Simulation summary

crystal  system  theory  remark  Cu 2p3/2 BE (vs. EF, one-point calibration to experiment) [eV]  Cu 2p3/2 BE shift from the substrate signal [eV]
clean Cu(111)  surface Cu atom (bonded to H and 9 Cu; level with the adsorbate-free surface's top heavy atom; one of 2 alike) beside the adsorbed product of the step NH2* → NH* + H* (earlier: NH2 is adsorbed alone), at a coverage of 1.14/nm²  PBEsol ΔSCF on r²SCAN+rVV10 geometries  the product may have lower forms  932.73  -0.08